Simulation summary

interstitial H near the interface of HfO2/SiO2 on Si(001), 0.7 Å into the Si from interface 1, the upper (001) face of Si against SiO2, bonded to 2 Si at charge +1, bonded to 1 Si at charge -1, Fermi level at the VBM of Si, against H2 molecules / DFT-HSE06 (remark: one site in one model; not checked against measurements) / formation energy (charge +1): 0.41 eV / formation energy (charge 0): 1.33 eV / formation energy (charge -1): 2.24 eV
MoO adsorbed on Mo(111) / optB88-vdW//rev-vdW-DF2 (remark: the same calculation in rev-vdW-DF2 missed its lab check) / formation energy (against Mo(s), H2O(g) and H2(g)): -1.41 eV
CH₃C(C)(CH₃)NH₂ adsorbed on the Ni(111) surface / rev-vdW-DF2 (remark: this method missed its lab check) / formation energy (against CH4(g), NH3(g) and H2(g)): 2.58 eV
interstitial O in amorphous In-Ga oxide (In:Ga = 1:2), at a site where it rests at charge 0 as a peroxide ion, with O bonded to Ga at 1.93 Å, In at 2.58 Å, and O bonded to In at 2.09 Å, In at 2.22 Å, Fermi level at the conduction band minimum, against ½O2 / DFT-r2SCAN (remark: a learned potential made the glass; not checked against measurements, and a related check on crystals missed; one site in one model) / formation energy (charge 0): 0.63 eV / formation energy (charge -2): -1.10 eV
OH adsorbed on Ru/Si-terminated CsCl-type RuSi(110) / rev-vdW-DF2 (remark: this method missed its lab check) / formation energy (against H2O(g) and H2(g)): -0.40 eV
Ru(cyclo[CCHCHCHCH])* on Ru(0001) / r2SCAN+rVV10//rev-vdW-DF2 (remark: the same calculation in rev-vdW-DF2 missed its lab check) / formation energy (against Ru(s), CH4(g) and H2(g)): 5.91 eV
Al(EtCp)Cl adsorbed on Al/Co-terminated CoAl(110) / optB88-vdW//rev-vdW-DF2 (remark: the same calculation in rev-vdW-DF2 missed its lab check) / formation energy (against Al(s), CH4(g), HCl(g) and H2(g)): 2.89 eV
CH₃NC* on the Ni-terminated δ-Ni₂Si(100) surface (axes b < a < c) / RPBE//rev-vdW-DF2 (remark: the same calculation in rev-vdW-DF2 missed its lab check) / formation energy (against CH4(g), NH3(g) and H2(g)): 3.26 eV
interstitial O in amorphous InGaZnO4, at a site where it rests at charge 0 as a peroxide ion, with O bonded to Zn at 1.94 Å, In at 2.19 Å, and O bonded to In at 2.16 Å, In at 2.20 Å, In at 2.30 Å, Fermi level at the conduction band minimum, against ½O2 / DD-PBE0 (remark: a learned potential made the glass; not checked against measurements, and a related check on crystals missed; one site in one model) / formation energy (charge 0): 0.74 eV / formation energy (charge -2): -1.52 eV
Mo(HN(CH3)2)(N(CH3)2)2N adsorbed on Mo/N-terminated β-Mo2N(001) / r2SCAN+rVV10//rev-vdW-DF2 (remark: the same calculation in rev-vdW-DF2 missed its lab check) / formation energy (against Mo(s), CH4(g), NH3(g) and H2(g)): 2.64 eV
SiH adsorbate on the Co/Si-terminated CoSi(100) slab with a pre-existing Si adlayer of 12.8 atoms nm⁻², 1.17 nm² of surface per periodic cell / r2SCAN+rVV10//rev-vdW-DF2 (remark: the same calculation in rev-vdW-DF2 missed its lab check on clean surfaces; the surface itself rearranges; the layer rearranges into a higher form than its reference, and a lower one may exist; the slab's lower magnetic state isn't used) / formation energy (against SiH4(g) and H2(g)): 0.30 eV / change in adsorption energy from the clean surface (positive if weaker): 0.80 eV
C₂H₅ adsorbed on Al₃Sc(111) exposing both Al and Sc atoms / rev-vdW-DF2 (remark: this method missed its lab check) / formation energy (against CH4(g) and H2(g)): 0.94 eV
CH3N(CH2)CHCN(CH3)CH3 adsorbed on Co(0001) / r2SCAN+rVV10//rev-vdW-DF2 (remark: the same calculation in rev-vdW-DF2 missed its lab check) / formation energy (against CH4(g), NH3(g) and H2(g)): 6.33 eV
CH₃N(CH₂)NH₂ adsorbed on the Ir(111) surface / rev-vdW-DF2 (remark: this method missed its lab check) / formation energy (against CH4(g), NH3(g) and H2(g)): 1.62 eV
an interstitial O2 molecule in amorphous In-Ga-Zn oxide (In:Ga:Zn = 1:3:6), at a site beside a void where it rests at charge 0 as a triplet O2 molecule, with O bonded to no metal, and O bonded to no metal, Fermi level at the conduction band minimum, against O2 gas / HISS (remark: a learned potential made the glass; not checked against measurements, and a related check on crystals missed; without dispersion; one site in one model; includes a lasting rearrangement of the glass) / formation energy (charge -1): -0.36 eV / formation energy (charge -2): -1.45 eV
interstitial F in amorphous In-Ga-Zn oxide (In:Ga:Zn = 2:1:2), at a site where it rests at charge -1 as a fluoride ion, with F bonded to Zn at 2.06 Å, In at 2.10 Å, Zn at 2.14 Å, Fermi level at the conduction band minimum, against ½F2 / HSE06 (relaxed in HSE06) (remark: a learned potential made the glass; not checked against measurements; one site in one model; includes a lasting rearrangement of the glass) / formation energy (charge -1): -2.84 eV
CH₂C(O)CHNC adsorbed on the Cu(111) surface / r2SCAN+rVV10//rev-vdW-DF2 (remark: the same calculation in rev-vdW-DF2 missed its lab check) / formation energy (against CH4(g), NH3(g), H2O(g) and H2(g)): 7.51 eV
amorphous indium zinc oxide (1:1 In:Zn) with one O replaced by F, site average, EF at the conduction-band edge, referenced to ½F₂ and ½O₂ / HSE06 (relaxed in HSE06) (remark: a learned potential made the glass; not checked against measurements; the sites that gave a value needn't be typical; some sites trap no further electrons; some of its traps are shallow in r2SCAN, and may ionise in a larger cell) / formation energy (charge -1): 0.95 eV
amorphous indium gallium oxide (2:1 In:Ga) with one O replaced by N, for EF at the conduction band minimum and ½N₂ and ½O₂ reservoirs, at the oxygen site formerly bound to gallium at 1.92 and 1.94 Å and indium at 2.06 Å / DFT-HSE06 (remark: a learned potential made the glass; not checked against measurements, and a related check on crystals missed; one site in one model) / formation energy (charge +1): 4.03 eV / formation energy (charge -1): 4.01 eV
interstitial F in amorphous In-Ga-Zn oxide (In:Ga:Zn = 4:1:1), at a site where it rests at charge -1 as a fluoride ion, with F bonded to Zn at 2.01 Å, Zn at 2.15 Å, In at 2.26 Å, Fermi level at the conduction band minimum, against ½F2 / HSE06 (relaxed in HSE06) (remark: a learned potential made the glass; not checked against measurements; one site in one model) / formation energy (charge -1): -3.10 eV
Al(CH₃)₂ on CH₃-covered, Al-terminated θ-CuAl₂(001) (CH₃ coverage 6.8 nm⁻²), 1.46 nm² of surface per periodic cell / RPBE//rev-vdW-DF2 (remark: the same calculation in rev-vdW-DF2 missed its lab check on clean surfaces; the surface itself rearranges; the layer rearranges into a higher form than its reference, and a lower one may exist) / formation energy (against Al(s), CH4(g) and H2(g)): 2.58 eV / change in adsorption energy from the clean surface (positive if weaker): 1.19 eV
Si vacancy near the pseudomorphic Si₀.₇₅Ge₀.₂₅/Si(001) interface, 2.1 Å into the Si0.75Ge0.25 from interface 1, at a site bonded to 4 Si, Fermi level at the VBM of Si0.75Ge0.25, against Si / DFT-r2SCAN (remark: one site in one model; a nearby site is lower; a lower state of another sort isn't counted; not checked against measurements) / formation energy (charge +2): 4.32 eV / formation energy (charge +1): 4.03 eV / formation energy (charge 0): 3.78 eV
surface-bound SiH₂Cl on (10-11)-oriented hexagonal MoSi₂ with silicon termination / optB88-vdW//rev-vdW-DF2 (remark: the same calculation in rev-vdW-DF2 missed its lab check; a pose with a barely broken bond is lower; some starts fell apart, so it may be short-lived) / formation energy (against SiH4(g), HCl(g) and H2(g)): -1.43 eV
O vacancy close to the GaN(0001)/Al₂O₃ interface, 3.2 Å deep in a-Al₂O₃ on N-face GaN (000-1), interface 2, 3 Al neighbours, Fermi level at the GaN valence-band maximum, chemical potential from the O₂ molecule / DFT-HSE06 (remark: one site in one model; includes a wider rearrangement of the stack; not converged with the cell's size; a lower structure may be missing; not checked against measurements) / formation energy (charge +2): 0.53 eV